Calculated properties

YMg2In3 (Pmmm), (013) surface by PBEsol -> work function Φ 3.95 eV